DFT results

CH3 adsorbed on Ru(10-15) precovered with 5.9 C2H5 per nm², 1.35 nm² cell / optB88-vdW//rev-vdW-DF2 (remark: the same calculation in rev-vdW-DF2 missed its lab check on clean surfaces; the layer rearranges into a higher form than its reference, and a lower one may exist; the layer has a lower arrangement that the search missed; the search may have missed a lower arrangement of the layer) / adsorption energy E_ads (negative = bound) -1.70 eV / adsorption energy difference from the bare surface (positive if weaker) 0.85 eV
the reaction Pt(CH3)3(Cp)* → Pt(CH2)(CH3)2(Cp)* + H* on Si-terminated PtSi(011) (axes b < a < c) precovered with 5.7 I per nm², 1.58 nm² cell / rev-vdW-DF2 (remark: this method missed its lab check on clean surfaces' barriers; the surface itself rearranges) / transition-state energy relative to the adsorbed reactant 2.35 eV
nickel monoaluminide (NiAl) in Pm-3m, no. 221, one He atom captured by the Al monovacancy, He next to 7 Al and 7 Ni, one Ni atom moved from its own site to a site of Al / r²SCAN / closest He-Al contact 2.42 Å / closest He-Ni contact 2.45 Å / off-center displacement of He from the vacancy at the nearest ideal Ni site 0.02 Å
surface reaction CH2_ads → CH_ads + H_ads on single-crystal Rh(100) / optB88-vdW//rev-vdW-DF2 (remark: the same calculation in rev-vdW-DF2 missed its lab check) / transition-state energy relative to the adsorbed reactant 0.05 eV